tetragonal Ir2CuZn5 (I4/mmm, No. 139), Ag replacing Zn (AgZn) (next to 2 Cu, 4 Ir and 6 Zn), 1 in 20; r2SCAN; density of states within about 0.4 eV of the Fermi level 0.315 states/eV per atom
monoclinic ZrTi5C6 (C2/m, No. 12); r2SCAN+D3(BJ); density of states within about 0.4 eV of the Fermi level 0.139 states/eV per atom
tetragonal LaYRh4Si4 (P4/mmm, No. 123), neutral Rh antisite on the La site (RhLa), 40-atom cell; r2SCAN; density of states within about 0.4 eV of the Fermi level 0.411 states/eV per atom
rhombohedral Li2SrAg2P2 (R-3m, No. 166), Sn replacing P (SnP), 1 in 8; MS-B86bl; density of states within about 0.4 eV of the Fermi level 0.137 states/eV per atom
triclinic TaMo3Se7Te (P1, No. 1), Sb replacing Se (SbSe) (site 1 of 7), 1 in 14; optB88-vdW; density of states within about 0.4 eV of the Fermi level 0.513 states/eV per atom
rhombohedral BaPdAg2Ga4 (R-3m, No. 166), Ni replacing Pd (NiPd), 1 in 4; HSE06; density of states within about 0.4 eV of the Fermi level 0.343 states/eV per atom
InAu2Sb (Pmmn); r2SCAN+rVV10; density of states within about 0.4 eV of the Fermi level 0.338 states/eV per atom
MgSc7Rh2Ag6 (I4mm); PBEsol; density of states within about 0.4 eV of the Fermi level 0.815 states/eV per atom; energy of mixing from Sc4RhAg3 and Mg4RhAg3 in the P4/mmm structure 4.526 meV/atom
cubic V7Ge (Pm-3, No. 200), Si replacing Ge (Si_Ge), 1 in 4; MS-PBEl; density of states within about 0.4 eV of the Fermi level 1.021 states/eV per atom
Y3Pd12Bi (P4/mmm), neutral Pd vacancy (site 5 of 5), 32-atom cell; PBEsol; density of states within about 0.4 eV of the Fermi level 0.456 states/eV per atom
tetragonal La2Pd4InGe3 (P-4m2, No. 115), neutral Pd antisite on the Ge site (PdGe) (4-fold site), 30-atom cell; HSEsol; density of states within about 0.4 eV of the Fermi level 0.508 states/eV per atom
magnetite (ferrosoferric oxide), Zr replacing Fe (ZrFe) (4-fold site), 1 in 12; HSE06; density of states within about 0.4 eV of the Fermi level 0.077 states/eV per atom; spin polarisation near the Fermi level -100 %; net spin moment of the cell 50 μB; largest spin moment on one atom 4.025 μB